Calculated properties

Calculations on GaAlB2O6 (R-3) (T = 300 K) with DFT (r2SCAN) yield a cubic forces at classical thermal displacements percent of harmonic of 11, a four phonon percent of heat carrying phonons scattering of 3 and a tunnelling percent of conductivity of 2.
Calculations on Zn2SiF8 (C2/m) (at 300 K) with DFT (r2SCAN) yield a cubic forces at classical thermal displacements percent of harmonic of 16, a four phonon percent of heat carrying phonons scattering of 16 and a tunnelling percent of conductivity of 10.
Calculations on 15R-ZnS (R3m) (at 300 K) with DFT (r2SCAN) yield a cubic forces at classical thermal displacements percent of harmonic of 21, a four phonon percent of heat carrying phonons scattering of 21 and a tunnelling percent of conductivity of 1.
With r²SCAN+U, we obtain for SrCo3P3O12 (Imma) (T = 300 K) a cubic forces at classical thermal displacements percent of harmonic of 14, a four phonon percent of heat carrying phonons scattering of 5 and a tunnelling percent of conductivity of 9.
With DFT (r2SCAN), we obtain for Al2GaAs3 (Cc) (T = 300 K) a cubic forces at classical thermal displacements percent of harmonic of 16 and a four phonon percent of heat carrying phonons scattering of 9.
Calculations on La2Se3 (dilanthanum triselenide) (P21/m) (T = 600 K) with r²SCAN+rVV10 yield a cubic forces at classical thermal displacements percent of harmonic of 26, a four phonon percent of heat carrying phonons scattering of 10 and a tunnelling percent of conductivity of 15.
Calculations on chalcopyrite lithium indium ditelluride (T = 300 K) with r²SCAN+rVV10 yield a cubic forces at classical thermal displacements percent of harmonic of 24, a four phonon percent of heat carrying phonons scattering of 23 and a tunnelling percent of conductivity of 2.
Calculations on BiVO4 (Pbcn) (at 300 K) with DFT (r2SCAN) yield a cubic forces at classical thermal displacements percent of harmonic of 14, a four phonon percent of heat carrying phonons scattering of 22 and a tunnelling percent of conductivity of 40.